Simulation summary

With r2SCAN, we obtain for triclinic YIn$_2$ScO$_6$ (#1) (remark: doubtful) a hole mass (harmonic mean over directions) of 3.391 m_e. With vdW-DF2, we obtain for orthorhombic SrMg$_2$Se$_3$ (#71) a hole mass (harmonic mean over directions) of 0.382 m_e. Calculations on orthorhombic Sr$_3$PbSe$_4$ (#47) with r2SCAN yield a hole mass (harmonic mean over directions) of 0.436 m_e. With PBEsol, we obtain for hexagonal FrZnI$_3$ (#194) (remark: doubtful) a hole mass (harmonic mean over directions) of 0.902 m_e. Calculations on Ba2AuN (R3m) with r²SCAN+rVV10 (remark: doubtful) yield a hole mass (harmonic mean over directions) of 1.177 m_e. With HSE06, we obtain for ZnGa2SnN4 (Pmm2) (remark: doubtful) a hole mass (harmonic mean over directions) of 0.792 m_e. Calculations on KAgCdS2 (P2/c) with r2SCAN yield a hole mass (harmonic mean over directions) of 1.045 m_e and a highest zone-centre vibration of the computed cell of 338.5 cm⁻¹. Calculations on tetragonal Fr$_2$KAsH$_2$F$_4$ (#139) with PBEsol yield a hole mass (harmonic mean over directions) of 0.822 m_e, a shear modulus (Hill average) of 15.47 GPa, a Young's modulus (Hill average) of 39.38 GPa, an elastic constant C11 of 53.80 GPa and an elastic constant C12 of 27.78 GPa. Calculations on cubic ZrRuTe (#216) with HSE06 (remark: doubtful) yield a hole mass (harmonic mean over directions) of 0.655 m_e. With r2SCAN, we obtain for monoclinic AlSbF$_6$ (#12) (remark: doubtful) a hole mass (harmonic mean over directions) of 3.446 m_e. With PBEsol, we obtain for Cs4TlF5 (I4) a hole mass (harmonic mean over directions) of 2.204 m_e, a shear modulus (Hill average) of 10.41 GPa, a Young's modulus (Hill average) of 27.32 GPa, an elastic constant C11 of 43.62 GPa and an elastic constant C12 of 16.13 GPa. With HISS+SOC, we obtain for CaB2Te4 (Cccm) (remark: doubtful) a hole mass (harmonic mean over directions) of 0.412 m_e.